ZrZn₂₂ [Fd3̄m] by optB88-vdW//rev-vdW-DF2 (remark: not checked against measurements) => ΔHf(298 K), harmonic approximation -0.060 eV/atom
bare TiN(100) surface, reaction Hf(MeCp)2Me(OMe) → Hf(MeCp)2Me* + OMe* (Hf(MeCp)2Me(OMe) = methoxo(methyl)bis(methylcyclopentadienyl)hafnium), 1.16 nm² surface unit cell, gas-phase pressure of 10 Pa by transition-state theory on rev-vdW-DF2//r2SCAN+rVV10 (remark: this method missed its lab check on sticking probabilities; with estimated vibrations) => log10 of the rate constant from the adsorbed state in s⁻¹ at 250 °C 3.1
the aqueous reaction CH3COOH + Zn(OH)(OZn(OH)(H2O)2)(H2O)2 → Zn(OH)(OC(O)(CH3))(H2O)2 + Zn(OH)2(H2O)2, undissociated molecules at 1 mol/L in pure water, no explicit solvent by LC-ωPBE-D3(BJ)/SMD//B3LYP-D4 (remark: checked against only a few measurements) => free energy of reaction ΔGr (T = 25 °C) 15.2 kJ/mol
monoclinic HfO2 [P21/c], interstitial Ni, charge +2, no free-carrier scattering, 1e20 defects/cm³ by HSE06 (partly with r2SCAN force constants) + T-matrix and Boltzmann transport (remark: the same calculation in r2SCAN missed its lab check on dopants that give free carriers; the defect's scattering is probably a little low; the host's anharmonic force constants fit less well than usual) => mode-averaged phonon-defect scattering rate at ν = 1.5 THz 3.0 ns⁻¹, mode-averaged phonon-defect scattering rate at ν = 2 THz 7.9 ns⁻¹, mode-averaged phonon-defect scattering rate at ν = 3 THz 39 ns⁻¹, mode-averaged phonon-defect scattering rate at ν = 4 THz 71 ns⁻¹, mode-averaged phonon-defect scattering rate at ν = 6 THz 120 ns⁻¹, mode-averaged phonon-defect scattering rate at ν = 8 THz 93 ns⁻¹
Ti substituting for Al at the 180° domain wall on (101̄0) in wurtzite AlN, IDB* zigzag wall, q = +1, 93 Å² of wall per defect, wall kept planar as it moves by LDA on r2SCAN+rVV10 geometries (remark: not checked against measurements; uncorrected for its images' field, which can attract the wall) => domain-wall step barrier through the defect, easier direction 2.692 eV, energy barrier for the DW to step through the point defect, hard direction of motion 2.719 eV, overall migration barrier of the domain wall past the defect in the easier direction 3.048 eV, highest overall energy barrier for domain-wall motion past the defect in the harder direction 3.092 eV
reaction MoCl₄* + Al* → MoCl₃* + AlCl* on the Mo(110) surface by rev-vdW-DF2 (remark: the saddle is only one stage's, and another may be higher; DFT didn't follow the whole path) => Mo-Cl bond length in the transition state (breaking bond) 2.44 Å, Cl-Al separation at the saddle point for the nascent bond 2.87 Å, ν‡ (magnitude of the imaginary frequency, fixed slab) 81 cm-1, net Bader charge of the adsorbate at the transition state -1.08 e, zero-point vibrational energy correction to the forward reaction barrier -0.02 eV
the gas-phase dissociation W(O)H2 → W(O)H + H by CCSD(T)//ωB97X-D3(BJ) (remark: not checked against measurements; some of this molecule's thresholds have a large triples correction) => dissociation energy at 0 K 3.31 eV
TiSi [Pnma], unsupported 0.54-nm-thick nanosheet with (010) faces, made, 3 atomic layers thick, [001] transport direction, T = 300 K by r²SCAN (remark: not checked against measurements) => width-normalized ballistic conductance at ΔEF = -0.2 eV 3.29 G₀/nm, width-normalized ballistic conductance at ΔEF = -0.1 eV 2.29 G₀/nm, width-normalized ballistic conductance at ΔEF = +0.1 eV 2.37 G₀/nm, width-normalized ballistic conductance at ΔEF = +0.2 eV 1.65 G₀/nm
ordered Ge₀.₂₅Si₀.₇₅ [P4̄m2], Ru dopant on a Si site (Ru(Si)), ordered alloy, Wyckoff 1c, site NN: 4 Si, d_avg = 2.36 Å by r²SCAN => closest ruthenium–silicon distance, charge state 0 2.31 Å, distance of the Ru atom from the lattice site, charge 0 0.04 Å
gas-phase reaction NbCl5 + H2 → NbHCl4 + HCl by CCSD(T)//PBE0-D3(BJ) (remark: not checked against measurements) => ΔH(298 K) of reaction 88.8 kJ/mol
electron-induced heterolytic cleavage of an isolated CF₂ICF₂I molecule into CF₂I⁺ and CF₂I⁻ ions, parent molecule: tetrafluoro-1,2-diiodoethane by B2GP-PLYP-D3(BJ)//ωB97X-D3(BJ) (remark: not checked against measurements) => thermochemical threshold at 0 K 9.26 eV
CaBe2Ge2 [P4/nmm], r2SCAN structure by LAK => Sharvin conductance per unit area through the (001) plane 0.118 ×10¹⁵ S/m², Sharvin conductance per unit area through the (100) plane 0.456 ×10¹⁵ S/m², Sharvin conductance per unit area through the (110) plane 0.407 ×10¹⁵ S/m², Sharvin conductance per unit area through the (101) plane 0.423 ×10¹⁵ S/m², Sharvin conductance per unit area through the (111) plane 0.393 ×10¹⁵ S/m²
H–Si(100)(2×1) with one Si–H bond per dimer atom, band of the antisymmetric C-H stretch of CH3 bonded to O (the lower in wavenumber of 2 such; 2 modes per cell) at the reacting site after the step Si-H* + Si(nPr)(OMe)3 → Si-Si(nPr)(OMe)2* + MeOH, in-plane cell area of 1.2 nm² by r2SCAN+rVV10 (remark: the product may have lower forms) => mean harmonic wavenumber weighted by IR intensity 3043 cm-1, anharmonic frequency (Morse estimate) 2910 cm-1, harmonic wavenumber with deuterium substituted for hydrogen 2255 cm-1
bixbyite In2O3 [Ia-3], N on O's site next to a vacancy of O, charge +1, atom: In with 4 O at 2.08 to 2.24 Å and 1 N at 2.10 Å, 2.1 Å from the defect by r²SCAN => ground-state Bader charge of In 1.73 e, defect-induced change in the Bader charge on indium -0.20 e
β-Si3N4 [P63/m], Ti on Si's site next to interstitial H, charge 0, spin 1/2, about Cs symmetry, nucleus: Ti with 5 N at 1.91 to 2.54 Å and 1 H at 2.32 Å, part of the defect and with the most spin by DD-PBE0 on HSE06 geometries (remark: not checked against measurements) => ⁴⁷Ti quadrupolar coupling constant 51.8 MHz
amorphous In-Ga-Zn oxide (In:Ga:Zn = 1:3:2), In atom (neighbours O at 2.08, 2.12, 2.13, 2.16 and 2.28 Å; nearest metal Ga at 3.09 Å; 2.58 Å from the defect) at interstitial H (charge +1; as a hydroxyl; nearest metals Ga at 2.4 Å, Zn at 2.6 Å, In at 2.6 Å, Ga at 2.7 Å and Zn at 2.9 Å) by LAK ΔSCF on r2SCAN geometries (remark: not checked against measurements; a learned potential made the glass; without the cell's charged background, about 0.2 eV higher per unit of positive charge) => ΔEB(In 3d) with respect to the pristine-film In average 0.44 eV
gas-phase reaction [CdMe2]2 → 2 CdMe2 by ωB97M-V//PBE0-D3(BJ) in PySCF (remark: not checked against measurements; the dimer is a loose pair) => dissociation enthalpy ΔH at 298 K 8.9 kJ/mol
HfO₂ (polar orthorhombic Pca2₁) doped with Mg on 3.12% of the cation sublattice and charge-balanced by vacancies on 1.56% of O sites, (001)-oriented film at -3% epitaxial strain, biaxial, one Hf₃₁MgO₆₃ special quasirandom structure, uniform switching through the t-phase by r2SCAN+rVV10 => mean anion displacement relative to the cations 0.580 Å, Z* of an anion averaged over its travel -2.05 e
gaseous SnMe3(CF3), name: trimethyl(trifluoromethyl)tin by binary-encounter-Bethe (BEB) theory on Hartree-Fock orbitals with an ωB97M-V threshold (remark: not checked against measurements) => peak electron-impact TICS 16.2 Å², electron energy E_max at peak ionization cross section 83 eV
substitutional F at the Al site 2.1 Å below the Al/Ni-terminated NiAl(110) surface, off-site relaxation of F by RPBE on rescaled rev-vdW-DF2 geometries (remark: the same calculation in rev-vdW-DF2 missed its lab check on pure metals; metastable, as a structure with a displaced host atom lies over 1 eV lower) => formation energy of substitutional F on the Al site relative to HF(g) − 1/2 H₂(g) and Al(s) 3.90 eV, segregation energy E_seg with respect to the same type of site at a depth of 4.2 Å (negative if this site is favoured) 0.20 eV
aqueous Si(OH)₃-OB(OH)₂ + H2O reaction with H₃PO₄ assistance (Si-O cleavage, borosilicate glass cluster model), 1 M etchant, 3 more waters treated explicitly, associative channel by ωB97M-V/SMD//B3LYP-D4 (remark: this method missed its lab check) => ΔE‡_elec(gas) contribution to ΔG‡ (25 °C) -40.4 kJ/mol, continuum solvation contribution to ΔG‡ at 25 °C 41.4 kJ/mol, ZPE contribution to ΔG‡ at 25 °C 6.0 kJ/mol, ΔH‡_thermal (25 °C, excl. ZPE) -8.0 kJ/mol, entropic contribution (−TΔS‡) to the Gibbs free energy of activation at 25 °C 72.7 kJ/mol
single gas-phase pair of neutral B and Co atoms, lowest state found, V(r)/(Z_1Z_2e²/4πε_0r) by scalar-relativistic r2SCAN (remark: not checked against measurements; r2SCAN's free Co atom has a configuration that isn't the lowest in CCSD(T)) => screening function of the repulsive pair potential at 1.2 Å 0.00123, screening function of the repulsive pair potential at 1.3 Å -0.000376, screening function of the repulsive pair potential at 1.4 Å -0.00155
rhombohedral perovskite LaAlO₃, aluminum–oxygen divacancy (V(Al)–V(O)), most stable geometry for each charge state by r²SCAN (remark: rough, as the host's stress is far from linear; not checked against measurements) => lowest principal value of the force dipole tensor at defect charge q = -3, Fermi level at the top of the valence band (positive when it dilates the crystal) 1.9 eV, intermediate principal value of the elastic dipole tensor (positive = expansive) for charge state -3, Fermi level at the VBM 10.7 eV, most positive principal value of the elastic dipole tensor for charge state -3, Fermi level pinned at the VBM (positive for an expansive defect) 11.8 eV
α-quartz SiO₂, Mg–H defect pair (Mg(Si)–Hᵢ), charge -1, atom: O with 1 H at 0.99 Å, 1 Si at 1.64 Å and 1 Mg at 2.07 Å, 1.0 Å from the defect by HSE06 ΔSCF on r2SCAN geometries (remark: such values missed their lab check) => change in oxygen 1s binding energy from its perfect-crystal value 0.08 eV